{"formula": "NbVO4(110) slab", "sg": "I4_1md", "case": "7.0 Å film", "xc": "DFT (PBEsol)", "DOS within ~0.2 eV of E_F [states/eV per atom]": 0.502, "spin polarization ratio near the Fermi energy [%]": 85.87, "maximum site-projected spin moment [Bohr magnetons]": 1.001}
{"formula": "β-tin Si(001) slab", "case": "4.6 Å film", "xc": "DFT (r2SCAN)", "remark": "doubtful", "DOS within ~0.2 eV of E_F [states/eV per atom]": 0.348}
{"formula": "InAs", "case": "(001) film, about 14 Å thick", "xc": "DFT (PBEsol)", "DOS within ~0.2 eV of E_F [states/eV per atom]": 0.642}
{"formula": "C54 TiSi2(010) slab", "case": "6.2 Å film", "xc": "DFT (LDA)", "DOS within ~0.2 eV of E_F [states/eV per atom]": 0.603}
{"formula": "L12-ordered PtFe3(111) slab", "case": "8.6 Å film", "xc": "DFT (PBEsol)", "DOS within ~0.2 eV of E_F [states/eV per atom]": 1.219, "spin polarization ratio near the Fermi energy [%]": -76.92, "maximum site-projected spin moment [Bohr magnetons]": 2.850}
{"formula": "GaVGe2", "sg": "P3m1", "xc": "DFT (PBE)", "DOS within ~0.2 eV of E_F [states/eV per atom]": 0.708}
{"formula": "CoPtNi", "case": "(001) film, about 13 Å thick ({0001} on the underlying hexagonal axes), with Al for the outermost Pt", "xc": "WC", "DOS within ~0.2 eV of E_F [states/eV per atom]": 1.155, "spin polarization ratio near the Fermi energy [%]": -53.42, "maximum site-projected spin moment [Bohr magnetons]": 1.754}
{"formula": "WMoSi4", "sg": "Cmmm", "xc": "DFT (LDA)", "DOS within ~0.2 eV of E_F [states/eV per atom]": 0.082, "G_H [GPa]": 200.0, "Hill-averaged Young's modulus [GPa]": 466.4}
{"formula": "CoRuV2Ge2(100) slab", "sg": "Pmn2_1", "case": "7.6 Å film", "xc": "DFT (r2SCAN)", "DOS within ~0.2 eV of E_F [states/eV per atom]": 0.849}
{"formula": "AlTa", "case": "film with its surfaces parallel to the (110) planes, about 12 Å thick ({100} on the underlying cubic axes), with In for the outermost Al", "xc": "DFT (PBEsol)", "DOS within ~0.2 eV of E_F [states/eV per atom]": 0.520}
{"formula": "umangite (Cu3Se2)", "xc": "DFT (PBEsol)", "DOS within ~0.2 eV of E_F [states/eV per atom]": 0.847}
{"formula": "Ta2C", "case": "film with its surfaces parallel to the (10-10) planes, about 8 Å thick, with W for the outermost Ta", "xc": "DFT (PBE)", "DOS within ~0.2 eV of E_F [states/eV per atom]": 0.636}
{"formula": "Pd2Rh", "case": "film with its surfaces parallel to the (0001) planes, about 14 Å thick ({111} on the underlying cubic axes), with Cu for the outermost Pd", "xc": "DFT (PBEsol)", "remark": "doubtful: the smearing may have much effect on the result", "DOS within ~0.2 eV of E_F [states/eV per atom]": 1.831, "maximum site-projected spin moment [Bohr magnetons]": 0.000}
{"formula": "FeNi", "case": "film with its surfaces parallel to the (001) planes, about 9 Å thick ({110} on the underlying cubic axes), with Ru for the outermost Fe", "xc": "DFT (r2SCAN)", "DOS within ~0.2 eV of E_F [states/eV per atom]": 0.898, "spin polarization ratio near the Fermi energy [%]": -65.80, "maximum site-projected spin moment [Bohr magnetons]": 3.067}
{"formula": "Cu3Au-type LiAu3(111) slab", "case": "4.6 Å film", "xc": "DFT (PBEsol)", "remark": "doubtful", "DOS within ~0.2 eV of E_F [states/eV per atom]": 0.259}
{"formula": "BiPtHf(110) slab", "sg": "I4mm", "case": "9.7 Å film", "xc": "WC", "remark": "doubtful", "DOS within ~0.2 eV of E_F [states/eV per atom]": 0.376}